First-principles data

With PET-MAD-S 1.6 (machine-learned potential), we obtain for AlRuW in I4mm, no. 107 a volume of 14 Å^3/atom. With GGA-PBEsol, we obtain for VW2Si2C5 in P3m1, no. 156 a volume of 11 Å^3/atom.